Calculated properties

Within TM, Sr2PbB3P3O15 (C2, monoclinic) (remark: doubtful: it includes the strain energy of another functional's geometry) is found to have a mixing energy relative to PbBPO5 and SrBPO5 in the P3221 structure of 0.103 meV per atom.